{"formula": "K2NaAuO", "sg": "P4/mmm, tetragonal", "xc": "DFT (PBEsol)", "elastic constant C33 [GPa]": 59.23, "elastic constant C44 [GPa]": 13.91, "Poisson's ratio (Hill average)": 0.251, "longitudinal speed of sound in a polycrystal [km/s]": 3.265, "transverse speed of sound in a polycrystal [km/s]": 1.883, "elastic Debye temperature [K]": 213.4}
{"formula": "Zr3PtCu2Al3", "sg": "P-62m, hexagonal", "xc": "HSE06 hybrid DFT", "theoretical band gap [eV]": 0.00}
{"formula": "Sc2InYN4", "sg": "Cmmm, orthorhombic", "xc": "DFT-LDA", "remark": "doubtful", "hole mass (harmonic mean over directions) [m_e]": 0.720}
{"formula": "Eu4PtPd", "sg": "C2/m", "xc": "PET-OMat-S (machine-learned potential)", "energy of formation [eV/atom]": -0.59}
{"formula": "RuCoPbO6", "sg": "P312", "case": "at 8 GPa", "xc": "DFT-LDA", "density of states within about 0.2 eV of the Fermi level [states/eV per atom]": 0.631, "largest spin moment on one atom [μB]": 0.000}
{"formula": "MgSc2HfO6", "sg": "R-3, rhombohedral", "xc": "WC", "mean electron mass [m_e]": 2.59}
{"formula": "Lu3Si2N3O4", "sg": "I-4m2", "xc": "DFT (PBEsol)", "lowest optical phonon at the zone centre (negative if imaginary) [cm⁻¹]": 64.08}
{"formula": "Sc2Ge", "sg": "P4/nmm, tetragonal", "xc": "HSE06 hybrid DFT", "theoretical band gap [eV]": 0.00}
{"formula": "ordered Mg0.25Cd0.25Zn0.5S", "sg": "I-42m, tetragonal", "case": "+1.5% [110] uniaxial strain", "xc": "DFT (PBEsol)", "energy relative to the unstrained cell [meV/atom]": 1.035, "uniaxial stress, positive in tension [GPa]": 1.034}
{"formula": "Te2P2S", "sg": "R-3m", "xc": "PET-OMat-S+D3(BJ) (machine-learned potential)", "volume [Å³/atom]": 22.1}
{"formula": "Hf3ZrCN3", "sg": "Pmmm", "xc": "HSEsol", "density of states within about 0.2 eV of the Fermi level [states/eV per atom]": 0.236}
{"formula": "CrVO4-type gallium phosphate", "xc": "r2SCAN+D3(BJ)", "remark": "without LO-TO splitting", "top optical phonon [cm-1]": 1178}
{"formula": "YVN2", "sg": "P63/mmc", "xc": "PET-OMat-S (machine-learned potential)", "shear modulus (Hill average) [GPa]": 138.1, "Young's modulus (Hill average) [GPa]": 336.6, "elastic constant C11 [GPa]": 379.9, "elastic constant C12 [GPa]": 97.16, "elastic constant C13 [GPa]": 96.98, "elastic constant C33 [GPa]": 460.0}
{"formula": "LiRhS2", "sg": "P-3m1, trigonal", "case": "[0001]–[1-100] shear strain: +4.5%", "xc": "DFT-LDA", "energy relative to the unstrained cell [meV/atom]": 3.439, "shear stress [GPa]": 1.622}
{"formula": "Ca2ScNbO6", "sg": "R-3, rhombohedral", "xc": "SevenNet-l3i5 (machine-learned potential)", "remark": "doubtful: the cell is unstable against strain in DFT", "bulk modulus [GPa]": 145}
{"formula": "Ba2LaNbO6", "sg": "C2/m, monoclinic", "xc": "r2SCAN meta-GGA", "lowest optical phonon at the zone centre (negative if imaginary) [cm⁻¹]": 64.26}
{"formula": "Ca2LaRuO6", "sg": "P-1, triclinic", "xc": "DFT (PBEsol)", "remark": "not the ground state", "lowest optical phonon at the zone centre (negative if imaginary) [cm⁻¹]": 77.10}
{"formula": "NbTa2Mo5", "sg": "I4/mmm, tetragonal", "xc": "PET-OMAD-S (machine-learned potential)", "energy of formation [eV/atom]": -0.13}
{"formula": "MgScCu4", "sg": "F-43m, cubic", "case": "-1% [111] uniaxial strain", "xc": "OFR2", "volume [Å³/atom]": 14.0}
{"formula": "ordered PbCdS1.5Se0.5", "sg": "R-3m, rhombohedral", "case": "[1-100]–[0001] shear strain: +2.4%", "xc": "HSE06 hybrid DFT", "theoretical smallest direct gap [eV]": 1.409, "energy relative to the unstrained cell [meV/atom]": 1.402, "shear stress [GPa]": 0.783}
{"formula": "Sr4CdHgP2As2", "sg": "Pm", "xc": "HSE06 hybrid DFT", "volume [Å³/atom]": 30.0}
{"formula": "HfV2Al4", "sg": "I4/mmm, tetragonal", "xc": "r2SCAN-L", "density of states within about 0.4 eV of the Fermi level [states/eV per atom]": 0.566}
{"formula": "ZrAg3", "sg": "P6_3/mmc, hexagonal", "xc": "r2SCAN meta-GGA", "density [g/cm³]": 9.251, "mean distance to the nearest neighbour [Å]": 2.926, "lattice constant a [Å]": 6.038, "lattice constant c [Å]": 4.717, "mean distance from the Ag site to its 12 nearest neighbours [Å]": 2.974}
{"formula": "ordered In0.5Ga0.5I3", "sg": "C2, monoclinic", "xc": "r2SCAN+D3(BJ)", "density [g/cm³]": 5.173, "mean distance to the nearest neighbour [Å]": 2.812, "lattice constant a [Å]": 7.146, "lattice constant b [Å]": 12.39, "lattice constant c [Å]": 7.233, "β of the conventional cell [°]": 108.5}
{"formula": "ordered Sn0.5Ge0.5Se0.5Te0.5", "sg": "R3m, rhombohedral", "case": "under 0.5 GPa pressure", "xc": "r2SCAN meta-GGA", "change in volume [%]": -1.681}
{"formula": "Cd3SnS2Se2", "sg": "Cmmm", "xc": "PET-MAD-S 1.6 (machine-learned potential)", "volume [Å³/atom]": 22.6}
{"formula": "Au2CuAl", "sg": "P4/mmm, tetragonal", "xc": "AM05", "lowest optical phonon at the zone centre (negative if imaginary) [cm⁻¹]": 31.20}
{"formula": "BaMg2Sb2O8", "sg": "R-3, rhombohedral", "xc": "DFT (PBEsol)", "mean electron mass [m_e]": 0.37}
{"formula": "NiPtCu8", "sg": "P4/m, tetragonal", "xc": "WC", "density of states within about 0.4 eV of the Fermi level [states/eV per atom]": 0.464}
{"formula": "Nb2Co3Cu", "sg": "R-3m, rhombohedral", "xc": "r2SCAN meta-GGA", "remark": "doubtful: the cells may be in different spin or electronic states, so their differences needn't come from the stated change", "density of states within about 0.2 eV of the Fermi level [states/eV per atom]": 1.228, "shear modulus (Hill average) [GPa]": 109.6, "Young's modulus (Hill average) [GPa]": 284.8, "elastic constant C11 [GPa]": 406.3, "elastic constant C12 [GPa]": 149.6, "elastic constant C13 [GPa]": 155.1}
{"formula": "Tl2PtBr2Cl4", "sg": "I4/mmm, tetragonal", "xc": "PET-OMAD-S (machine-learned potential)", "volume [Å³/atom]": 26.4}
{"formula": "RuAu5", "sg": "Cmmm, orthorhombic", "xc": "r2SCAN meta-GGA", "energy of formation [eV/atom]": 0.24}